First-principles data

1. tetragonal Hg₂In₃Li₃Te₈ (No. 81): DFT (r2SCAN) atomic volume 33.8 Å3/atom
2. monoclinic Be₂Li₃NaS₄ (No. 8), at p = 2 GPa: DFT (r2SCAN) atomic volume 15.1 Å3/atom
3. monoclinic LaO₄Sb (No. 15), constrained to the LaBiO₄ lattice: DFT (r2SCAN) static k value 30.2
4. tetragonal CoNi₂Sc₃ (No. 123): rev-vdW-DF2 theoretical band-gap energy 0.00 eV